Simulation summary

LiGa2AsSe2 (I-4m2, #119)
functional: r2SCAN+rVV10
average volume per atom: 23 Å³/atom

TlCu3In6SnSe13 (R3, #146)
functional: r2SCAN+rVV10
average volume per atom: 27 Å³/atom

Bi3PdGe2Sb3O18 (P312, #149)
functional: r2SCAN+rVV10
average volume per atom: 13 Å³/atom

Be2PCl (Cc, #9)
functional: r2SCAN
average volume per atom: 18 Å³/atom